First-principles data

Compound & Symmetry & System & Functional & Remark & Result \\
\hline
ZrHfSeS₅ & Pm, no. 6 & freestanding sheet, 1 monolayer & rev-vdW-DF2 & doubtful & ionization potential (IP) 5.82 eV \\
NiCo₄Fe₅ & P4/mmm, no. 123 & copper replacing iron (Cu_Fe) (next to 8 Co), 20% Cu substitution & DFT-LDA & - & DOS near E_F (about ±0.4 eV) 1.001 states/eV per atom; spin polarization near E_F -44.98 %; net spin magnetization integrated over the cell 17.3 μB; maximum atom-resolved spin moment 2.592 μB \\